We ran r2SCAN + one-dimensional multiphonon theory with HSE06 coupling on the point defect V_O in polar orthorhombic hafnium dioxide in Pca2₁, No. 29 (O site with Hf coordination number 4 and average bond distance 2.18 Å, supercell moment 0 μB for charge 0, 1 μB for charge -1) (remark: from an extrapolated curve; such values missed their lab check badly, and real capture can be far faster) and found that its electron capture cross-section σn at 300 K via direct multiphonon emission, defect charge q = 0 before capture is 4.4e-15 cm².
We ran HSE06 + one-dimensional multiphonon theory on the (V_Si + O_C) complex in 4H-carborundum in P6₃mc, No. 186 (hexagonal C site plus cubic (k) Si site, M(q = -1) = 1 μ_B, M(q = -2) = 0 μ_B) (remark: the carrier changes its orbital on the way; such values missed their lab check badly, and real capture can be far faster) and found that its electron capture cross-section σn at 300 K via direct multiphonon emission, defect charge q = -1 before capture is 3e-19 cm², its electron capture cross-section σn at 150 K via direct multiphonon emission, defect charge q = -1 before capture is 7e-20 cm², its electron capture cross-section σn at 450 K via direct multiphonon emission, defect charge q = -1 before capture is 6.9e-19 cm², its electron capture coefficient Cn at 300 K by direct multiphonon capture, initial charge state -1 is 5.9e-12 cm³/s and its Ea of the electron capture cross section around 300 K, defect initially in charge state -1 is 0.05 eV.
When the (Hᵢ + S_Si) complex in elemental silicon (μ_tot(q = +1) = 0 μB, μ_tot(q = 0) = 1 μB) is calculated with HSE06 + one-dimensional multiphonon theory (remark: depends on the cell's size; from an extrapolated curve; near or past the s-wave limit, so it only shows fast capture; such values missed their lab check badly, and real capture can be far faster), the electron capture cross-section σn at 300 K via direct multiphonon emission, defect charge q = +1 before capture is 1.9e-13 cm², the electron capture cross-section σn at 150 K via direct multiphonon emission, defect charge q = +1 before capture is 4e-13 cm², the electron capture cross-section σn at 450 K via direct multiphonon emission, defect charge q = +1 before capture is 1.2e-13 cm², the electron capture coefficient Cn at 300 K by direct multiphonon capture, initial charge state +1 is 4e-06 cm³/s and the Ea of the electron capture cross section around 300 K, defect initially in charge state +1 is -0.03 eV.